GGA-PBE run on Pb3Si2C3, neutral C vacancy (site 2 of 3) in a sheet, 32-atom cell (remark: doubtful) finished: DOS within ~0.4 eV of EF = 0.268 states/eV per atom
LAK run on monoclinic palladium ditelluride (PdTe2) [C2/m] finished: DOS within ~0.4 eV of EF = 0.440 states/eV per atom
vdW-DF-cx run on trigonal WSiC2 [P3m1] finished: DOS within ~0.4 eV of EF = 0.340 states/eV per atom
DFT-LDA run on hexagonal tungsten carbide [P-6m2], B_C defect, 1-in-18 doping, with -3% equibiaxial strain parallel to (0001) finished: DOS within ~0.4 eV of EF = 0.194 states/eV per atom
r2SCAN meta-GGA run on tetragonal Fe2CoZn [P4/mmm] finished: DOS within ~0.4 eV of EF = 0.458 states/eV per atom, spin polarisation near the Fermi level = -51.86 %, highest spin magnetic moment among all atomic sites = 2.785 Bohr magnetons
GGA-PBE run on HfTi2N3 [I4/mmm], neutral N vacancy (next to 4 Hf and 2 Ti), 30-atom cell finished: DOS within ~0.4 eV of EF = 0.410 states/eV per atom
r2SCAN meta-GGA run on cubic YHfNi4 [F-43m] finished: DOS within ~0.4 eV of EF = 0.674 states/eV per atom, enthalpy of mixing ΔH_mix from the Fd-3m end members HfNi2 and YNi2 = 57.28 meV per atom
GGA-PBEsol run on tetragonal sodium iron arsenide (NaFeAs) [P4/nmm] finished: DOS within ~0.4 eV of EF = 0.580 states/eV per atom
GGA-PBEsol run on hexagonal zirconium mononitride (ZrN) [P6_3/mmc], B_N defect, 1-in-18 doping, with +0.8% equibiaxial strain parallel to (0001) finished: DOS within ~0.4 eV of EF = 0.283 states/eV per atom
GFN1-xTB (tight binding) run on monoclinic Ge7C [Cm], Al_Ge defect (site 6 of 7), x_Al = 7.14% (remark: doubtful: it relaxed to a cell whose proportions differ from the given one's by over 8%) finished: DOS within ~0.4 eV of EF = 0.263 states/eV per atom
GGA-PBEsol run on MoReS2Te2 [Imm2] finished: DOS within ~0.4 eV of EF = 0.393 states/eV per atom
RPBE run on cubic W3Re [Pm-3n] (remark: doubtful) finished: DOS within ~0.4 eV of EF = 0.723 states/eV per atom